{"compound": "free-standing (011) slab of polar orthorhombic (Pca21) HfO₂ with 8 cation layers", "system": "polar axis along c, 2 O per surface replaced by 2 F each, per 37 Å² cell", "method": "LDA on r2SCAN+rVV10 geometries", "remark": "not checked against measurements; includes the effect of the field from its faces' net charge", "area-normalized excess energy ΔE/2A (average of both faces, relative to the crystal and free HF and H₂O at 0 K) [J m⁻²]": -0.156, "ΔE vs. bulk m-phase (P21/c) and free HF and H₂O at 0 K [meV per cation]": 3.2}
{"compound": "free-standing (101) slab of polar orthorhombic (Pca21) Hf₀.₅Zr₀.₅O₂ with 12 cation layers", "system": "polar axis: c, ordering: alternate Hf and Zr planes, adsorbates: none", "method": "one-shot HSE06 on r2SCAN+rVV10 orbitals and geometries", "remark": "not checked against measurements; includes the effect of the field from its faces' net charge; it may have no barrier to the lower form; only metastable", "slab energy in excess of the bulk crystal divided by the total area of both surfaces [J m⁻²]": 1.901, "ΔE vs. bulk monoclinic (P21/c) [meV per cation]": 430.0}
{"compound": "unsupported (100) nanosheet comprising 8 cationic layers of t-ZrO₂ (P42/nmc)", "system": "hkl for a 3.6 × 3.6 × 5.2 Å cell, adsorbate-free, in-plane cell optimized, areas quoted as cleaved", "method": "PBEsol on r2SCAN+rVV10 geometries", "remark": "not checked against measurements; the film left that phase as it relaxed, and what it became depends on the search", "slab energy in excess of the bulk crystal divided by the total area of both surfaces [J m⁻²]": 0.793, "ΔE vs. bulk monoclinic (P21/c) [meV per cation]": 310.2, "absolute vacuum-level difference between the two surfaces [eV]": 0.00}
{"compound": "free-standing (0001) film of 4 cation layers cut from hexagonal (P-3m1) La2O3", "system": "indexed using lattice parameters 3.9, 3.9 and 6.1 Å, 2×2 simulation cell, 7 H₂O per 53 Å² added to each of the two surfaces", "method": "PBEsol on r2SCAN+rVV10 geometries", "remark": "not checked against measurements; the film left that phase as it relaxed, and what it became depends on the search; the phase may yet survive in DFT", "slab energy in excess of the bulk crystal and free H₂O at 0 K, divided by the total area of both surfaces [J m⁻²]": -1.433, "energy relative to the bulk hexagonal (P-3m1) phase and free H2O at 0 K [meV per cation]": -597.3}
{"compound": "isolated ZnO(0001) slab of 4 cation planes built from the P6_3mc wurtzite phase", "system": "bare, faces named by its polarization as cut", "method": "LDA on r2SCAN+rVV10 geometries", "remark": "not checked against measurements; the film left that phase as it relaxed, and what it became depends on the search", "slab energy in excess of the bulk crystal divided by the total area of both surfaces [J m⁻²]": 1.120, "total energy with respect to the bulk wurtzite structure (space group P63mc) [meV per cation]": 315.9, "vacuum level offset ΔE_vac (positive polar face minus negative polar face) [eV]": 0.00}